Calculated properties

When PtPd2NiSi4 (Pm) is calculated with AM05, the average DOS within approximately ±0.2 eV of the Fermi level is 0.302 states/eV per atom.
When Au2ClBr (Amm2) is calculated with PET-MAD-S 1.6 (machine-learned potential) (remark: without LO-TO splitting), the highest-frequency Γ mode without LO–TO splitting is 155 cm-1.
We ran revPBE on manganese silicon nitride (MnSiN2) (Pna21) (+4.5% [100]/[001] shear strain) and found that its magnetic moment is 0.00 Bohr magnetons per atom.
We ran DFT-PBEsol on TaSiC2 (R3m) (remark: doubtful) and found that its c lattice constant is 16.57 angstrom.
We ran DFT-PBEsol on Pb3LaTa3O12 (R3m) (+1% uniaxial strain along [0001]) and found that its volume is 13.2 Å³ per atom.
When Ni3Sn-type Ti3In is calculated with DFT-r2SCAN, the volume is 18.0 Å³ per atom.
We ran DFT-PBE on Fe3CoPtNi (P3m1) (-2.25% isotropic strain within the (0001) plane) and found that its average DOS within approximately ±0.2 eV of the Fermi level is 0.901 states/eV per atom, its DOS spin polarization near EF is -21.59 % and its maximum atom-resolved spin moment is 2.611 μB.
When NaLiS2 (P63/mmc) (+1.6% uniaxial strain parallel to [1-100]) is calculated with PBE0@PBE, the calculated Eg (direct) is 2.700 eV.
When CuAu-ordered GaAlN2 (P-4m2) (-3% [001] uniaxial strain, lateral dimensions fixed) is calculated with PET-OMat-S (machine-learned potential), the strain energy is 8.533 meV atom⁻¹ and the uniaxial stress σ (positive in tension) is -8.223 GPa.
When Ta3VS10 (Amm2) is calculated with WC (remark: doubtful), the electron band mass is 2.40 m0.
We ran DFT-PBE on La4InSnGe4 (P4/m) (remark: doubtful) and found that its average DOS within approximately ±0.2 eV of the Fermi level is 0.475 states/eV per atom.
We ran PBE+SOC on a two-dimensional crystal of indium(II) sulfide (InS) (uniaxially strained in-plane by +0.75%, normal to a shortest lattice vector) (remark: doubtful) and found that its hole effective mass (harmonic mean over directions) is 3.299 m0.